With r²SCAN, we obtain for the (010) surface of Ag2Cu7Al3 in Imm2 (11.1 Å film) a γ$_{surf}$ of 1.81 J/m^2.

With HISS, we obtain for a (100) slab of Ta$_3$Mo (~9 Å thick ({110} of the parent cubic lattice)) a work function φ of 4.97 eV.

With r²SCAN, we obtain for a neutral Mg antisite on the Ag site (MgAg) (8-fold site) in Mg$_2$Sc$_3$Ag$_3$ in P-1, no. 2 (32-atom supercell, elemental reference states) an E$_f$ of 0.48 eV.

With rev-vdW-DF2, we obtain for Hf2CN in I41/amd (remark: doubtful: it includes the strain energy of another functional's geometry) a ΔE$_f$ of -1.66 eV per atom.

Calculations on Ag2In2SSe3 in C2 with PET-OMat-S (machine-learned potential) yield a V/N of 28.0 Å³ per atom.

Calculations on Co$_2$PdNi in P-6m2, no. 187 with SevenNet-0 (machine-learned potential) yield a ΔE$_f$ of 0.09 eV per atom.

Calculations on Si-site Mo (MoSi) in ε-iron monosilicide (on 1 of 16 sublattice sites) with LDA (remark: doubtful: it includes the strain energy of another functional's geometry) yield a substitution energy E$_{sub}$ of 2.55 eV.

With TASK, we obtain for a neutral In-on-Pt antisite in BaPt4In in F-43m (24-atom cell) a density of states N(E) averaged over approximately E$_F$ ± 0.4 eV of 0.279 states/eV per atom.

With PBEsol, we obtain for the (0001) surface of Lu2O3 in R-3c (9.8 Å film) a valence band maximum below the vacuum level of 3.34 eV.

With r²SCAN+SOC, we obtain for a (110)-oriented La$_3$Cu surface in P4/mmm, no. 123 (7.7 Å thick film) a calculated band-gap energy of 0.00 eV.

With r²SCAN+SOC, we obtain for the (11-20) surface of Zr4C3P in R-3m (5.1 Å film) a density of states N(E) averaged over approximately E$_F$ ± 0.2 eV of 0.440 states/eV per atom.

With r²SCAN, we obtain for the (10-10) surface of Sc3NiAl5 in P-62m (17.3 Å film) a γ$_{surf}$ of 1.60 J/m^2.

With TASK, we obtain for olivine manganese(III) orthophosphate (remark: not the ground state) a maximum spin magnetic moment on a single atom of 3.901 Bohr magnetons.

Calculations on Al-site Pd (PdAl) in rhombohedral lanthanum aluminum oxide (on 1 of 8 sublattice sites) with HSE06 (remark: doubtful: it includes the strain energy of another functional's geometry) yield a substitution energy E$_{sub}$ of 8.57 eV.

With BEEF-vdW, we obtain for the (10-10) surface of Y3NiIn2Ga3 in P-62m (12.3 Å film) a calculated band-gap energy of 0.00 eV.

With PBEsol+DMFT, we obtain for FeNi7 in P4/mmm a largest local d moment surviving at long times in the paramagnet of 2.575 Bohr magnetons and a maximum equal-time d-shell moment of 2.795 Bohr magnetons.